1. rhombohedral tantalum disulfide (TaS$_{2}$) [R$\bar{3}$m, no. 166]: r2SCAN+D3(BJ) length of lattice vector a 3.362 Å, c lattice constant 18.16 Å, crystallographic density D$_{x}$ 6.870 g/cm³, mean nearest-neighbour (NN) spacing 2.464 Å, average bond length from Ta to its 6 closest atoms 2.464 Å [expt.: TaS2 (hexagonal, P63/mmc): density 6.86 g/cm³]
2. cubic Cr$_{4}$SnS$_{8}$ [F$\bar{4}$3m, no. 216]: MACE-MPA-0 (machine-learned potential) VRH shear modulus G 20.71 GPa, isotropic Young's modulus in the Voigt–Reuss–Hill (VRH) scheme 54.28 GPa, stiffness matrix element C11 65.89 GPa, stiffness matrix element C12 38.77 GPa, stiffness matrix element C44 27.50 GPa, ν$_{VRH}$ 0.311
3. tetragonal Cu$_{2}$CdSiSe$_{4}$ [I$\bar{4}$2m, no. 121], Sb$_\text{Se}$ defect, 1-in-16 replacement: mBJ computed widest DOS gap near the Fermi level E$_{F}$ 0.731 eV, computed HOMO-LUMO gap 0.000 eV
4. trigonal Mg$_{7}$In$_{2}$ [P$\bar{3}$1m, no. 162], Mg$_\text{In}$ (q = 0) defect, In-rich case, periodic cell with 27 atoms: PBEsol E$_{form}$ 0.17 eV
5. (110)-oriented tetragonal HfPd$_{2}$Au surface [P4/mmm, no. 123], 9.7 Å thick film: TM near-Fermi-level density of states (DOS, window half-width ≈ 0.2 eV) 0.438 states/eV per atom
6. orthorhombic Sr$_{2}$MgGa$_{3}$Sn$_{4}$ [C222, no. 21]: LDA near-Fermi-level density of states (DOS, window half-width ≈ 0.4 eV) 0.405 states/eV per atom
7. trigonal RhCo [P$\bar{3}$m1, no. 164]: HSE06 (remark: doubtful: it includes the strain energy of another functional's geometry) ΔE$_{f}$ -0.08 eV atom⁻¹
8. hexagonal SrNi$_{2}$Ge [P6$_{3}$/mmc, no. 194], Ag$_\text{Ni}$ defect, 1-in-16 replacement: r2SCAN length of lattice vector a 4.120 Å, c lattice constant 10.51 Å, avg. dopant–NN distance (6 neighbors) 2.604 Å, relative change in mean atomic volume 1.530 %
9. BeZnTe2 [P3m1]: MACE-MPA-0 (machine-learned potential) stiffness matrix element C44 21.65 GPa, ν$_{VRH}$ 0.291, longitudinal sound speed in the polycrystalline material 4.155 km/s, transverse acoustic velocity v$_{T}$ in polycrystalline form 2.255 km/s, θ$_{D}$^el 251.8 K
10. monoclinic Ca$_{3}$Ag$_{2}$Al$_{9}$ [C2/m, no. 12], Ca$_\text{i}$ (q = 0) defect, 28 atoms per supercell, pure elements as reference: r2SCAN E$_{form}$ 1.80 eV
11. monoclinic Mg$_{3}$Y$_{2}$Co$_{2}$ [P2/m, no. 10]: vdW-DF-C09 near-Fermi-level density of states (DOS, window half-width ≈ 0.4 eV) 0.876 states/eV per atom
12. (001)-oriented tetragonal Sc$_{2}$Ti$_{2}$Sn$_{2}$N surface [I4/mmm, no. 139], 22.1 Å thick film: LDA (remark: doubtful: it includes the strain energy of another functional's geometry) E$_{surf}$ 0.84 J m-2
13. (101)-oriented tetragonal Ti$_{4}$VGe$_{3}$ surface [I4/mcm, no. 140], 4.4 Å thick film: r2SCAN work function Φ 3.93 eV
14. RbK2I3 [Immm], (010) surface, 10.7 Å film: r2SCAN electron affinity (EA) 1.26 eV
15. monoclinic K$_{2}$CaSn$_{2}$S$_{4}$ [C2/m, no. 12]: PBEsol ΔE$_{f}$ -1.12 eV atom⁻¹
16. Rb2SrSnTe4 [I-42m]: PBEsol compression modulus 16 GPa